First-principles data

At the r²SCAN level, CaPt<sub>5</sub>P<sub>2</sub> (Immm) shows an imaginary part of the interband dielectric function at 3 eV of 10 and an imaginary part of the interband dielectric function at 5 eV of 7.3. At the GW (G₀W₀@r2SCAN) level, tolovkite (IrSbS) shows a theoretical minimum direct band gap of 2.19 eV, a QP weight at the VBM of 0.78, a quasiparticle weight at the conduction band minimum of 0.79, a theoretical fundamental gap including spin–orbit effects of 1.92 eV and a theoretical minimum vertical band gap in the presence of SOC of 2.06 eV. According to r²SCAN, FeNi<sub>2</sub>Pt (P4/mmm) has a reflectivity (450 nm) of 69 %, a reflectivity (550 nm) of 67 %, a reflectivity (633 nm) of 67 % and a reflectivity (650 nm) of 67 %. At the r²SCAN level, Pt2PdGa (P4/mmm) (remark: metallic, and in good metals electrons carry most of the heat) shows an electronic part of the thermal conductivity at room temperature derived from the electrical resistivity via the W–F law of 140 W/mK, a Pugh ratio (K/G) of 3.30, a longitudinal acoustic velocity of 4.39 km/s, a transverse acoustic velocity of 2.04 km/s, a Debye sound velocity v<sub>D</sub> of 2.30 km/s, a Θ<sub>D</sub> of 278 K and a glass limit of κ<sub>lat</sub> of 0.78 W/mK. According to r2SCAN+rVV10, Li<sub>3</sub>La<sub>2</sub>NpSe<sub>6</sub> (C2/m) has a ΔE to next VB (same spin) of 0.00 eV. According to r²SCAN, LaHfGe (I4/mmm) has a local magnetic moment on La of 0.30 μB, a local magnetic moment on Hf of 0.46 μB and a local magnetic moment on Ge of -0.04 μB. According to r²SCAN, BaRh<sub>2</sub>Zn<sub>3</sub> (P6/mmm) has a color coordinate L* of 73, a CIE 1976 a* coordinate of 6, a b* of -3 and a chroma C* of 6. At the r²SCAN level, Mg2V2O7 (C2/m) shows a m* of holes at 13° from the a-axis of 1.5 m0, a m<sub>h</sub> at 13° to the (001) plane normal of 3.9 m0 and a hole effective mass along [010] of 7.1 m0. According to r2SCAN+U, NaTl<sub>3</sub>Cu<sub>4</sub>Te<sub>2</sub>O<sub>12</sub> (C2/m) has a magnitude of m<sub>s</sub>(Cu) with SOC of 0.68 μB. According to r²SCAN, Y6Zn5Si (Cmmm) has an avg. Im ε<sub>inter</sub> for λ from 800 to 2500 nm of 20. At the HSE06 level, MgCdO2 (Cm) shows a theoretical minimum direct band gap of 2.42 eV and a theoretical fundamental gap including spin–orbit effects of 2.42 eV. At the r²SCAN level, Ti4RuS8 (C2/m) shows an intraband plasma frequency of 2.17 eV, a square root of the mean-square Fermi velocity of 2.80 ×10⁵ m/s, a ρλ of 30.8 ×10⁻¹⁶ Ω m², a plasma frequency along the direction where it is lowest of 1.47 eV, a maximum plasma energy ħω_p of 2.67 eV and a best-axis ρλ of 21.2 ×10⁻¹⁶ Ω m².